Computed values

With r2SCAN, we obtain for GdGaAl [P63/mmc] an E_form of -0.63 eV atom⁻¹.
With r2SCAN+rVV10, we obtain for Pb3Ta4O13 [R3m] an E_form of -2.67 eV atom⁻¹.
Calculations on tetragonal Tl4WO5 [I4] with r2SCAN yield an E_form of -1.44 eV atom⁻¹.
With r2SCAN+U, we obtain for trigonal Ba2EuNiTa2O9 [P-3m1] an E_form of -3.12 eV atom⁻¹.
Calculations on Cu3MgBr5 [P1] with r2SCAN+rVV10 yield an E_form of -0.73 eV atom⁻¹.
Calculations on orthorhombic MnSI [Pmmn] with r2SCAN+rVV10 yield an E_form of -0.75 eV atom⁻¹.
Calculations on trigonal Ca6PbSn2 [P-3m1] with r2SCAN yield an E_form of -0.74 eV atom⁻¹.
Calculations on monoclinic ordered KW1.5Mo1.5Se3 [Pm] with r2SCAN+rVV10 yield an E_form of -0.72 eV atom⁻¹.
With PBE, we obtain for orthorhombic LiBOF2 [Pna2_1] an E_form of -2.74 eV atom⁻¹.
With r2SCAN+rVV10, we obtain for monoclinic Tl2PdBr5Cl [Cm] an E_form of -0.71 eV atom⁻¹.
Calculations on WOsB [Fddd] (no spin) with r2SCAN yield an E_form of -0.09 eV atom⁻¹.
Calculations on monoclinic As2Cl2F6 [P2_1/m] with r2SCAN+D4 yield an E_form of -1.89 eV atom⁻¹.